Simulation summary

## BiSc2SbSe2Te4, sheet
DFT (PBEsol) results
electron affinity (EA): 4.79 eV